r2SCAN+rVV10 run on hydroxylated monoclinic HfO2(-111), with 2.3 terminal OH and 2.3 bridging OH per nm², reaction O-H* + O-InMe2* → (O)2InMe* + CH4 (later ligand exchange; following O-H* + InMe3 → O-InMe2* + CH4; the grafted In is bonded to one O and one OH of the surface), 1.31 nm² supercell finished: saddle-point distance R(H···C) of the bond formed in the reaction = 1.42 angstrom, saddle-point distance R(O···H) of the bond broken in the reaction = 1.25 angstrom, saddle-point distance R(In···C) of the bond broken in the reaction = 2.46 angstrom, lower limit of the transition-state imaginary vibrational frequency = 1391 cm-1